Simulation summary

bare Mo(110), surface Mo atom (bonded to 10 Mo, and to Cl of the adsorbate; level with the adsorbate-free surface's top heavy atom; one of 6 alike) beside intact adsorbed TiCl4, coverage 0.89 per nm² by PBEsol ΔSCF on r2SCAN+rVV10 geometries (remark: its lab check passed, but had no case like this; partly dissociated, with a bond stretched by over 18%; at best metastable, as a reacted form is lower) -> EB(Mo 3d5/2) (EF = 0, calibrated to one experimental line) 227.73 eV, ΔEB(Mo 3d5/2) relative to the substrate line -0.17 eV